We ran PBEsol on the band of the Si-O stretch of OH bonded to Si (mixed with the motion of the slab's own bonds; 2 modes per cell) at the reacting site before the step O-HfI3* + H → O-HfI2* + HI (earlier: HfI4 binds at O-H and loses I as HI) on alpha-cristobalite SiO2 (101) surface carrying 4.9 × 10¹⁴ single silanols/cm² (lateral cell size 1.6 nm²) (remark: not checked against measurements) and found that its infrared intensity I_⊥ (per cell, field perpendicular to the surface plane) is 23 km/mol.